First-principles data

We ran HSE06-D3(BJ)//r²SCAN+rVV10 with a ωB97M-V cluster correction on the etch step (*O)SiF3 + H2(g) → *OH + SiHF3(g) (H2 breaking the last Si-O back bond; once the site has reacted with 2 HF) on a-SiO$_{2}$ with 4.1 surface OH sites per nm² (Si center with bond distances of 1.56, 1.57 and 1.57 Å to F and 1.60 Å to O before reaction, 1.60 Å bond cleaved, 1.45 nm² simulation cell) (remark: not checked against measurements; a better way to the gas may need less; one patch of a glass that a learned potential made; one site of one small amorphous model; the surface is metastable, as it has a lower form) and found that its E$_{des}$ of the gaseous product is 0.46 eV. We ran HSE06-D3(BJ)//r²SCAN+rVV10 on the etch step (*O)(*Si)(*SiH)SiF + HF(g) + H2O(g) → (*Si)(*SiH)SiF2···*OH + H2O(g) (HF adding across the Si-O back bond, with H2O as the proton's relay; O inserted in one of its back bonds) on (2×1) Si(100) with one hydrogen atom chemisorbed on each atom of the surface dimers (A$_{cell}$ = 1.18 nm²) (remark: not checked against measurements; a better way to the gas may need less) and found that its E$_{des}$ of the gaseous product is 0.74 eV.